Simulation summary

formula	space group	case	functional	remark	Franck–Condon shift dFC in charge state +1, from the geometry of charge state 0 [eV]	HR factor, q = +1, starting at the q = 0 geometry	effective phonon energy at charge +1, +1/0 configuration coordinate [meV]	Franck–Condon shift dFC in charge state 0, from the geometry of charge state +1 [eV]	HR factor, q = 0, starting at the q = +1 geometry	effective phonon energy at charge 0, +1/0 configuration coordinate [meV]
monoclinic HfO2	P21/c	Pd on Hf's site, net spin 1 μB at charge +1 and 0 μB at charge 0	DD-r2SCAN	such values missed their lab check	1.05	34	25	1.08	33	27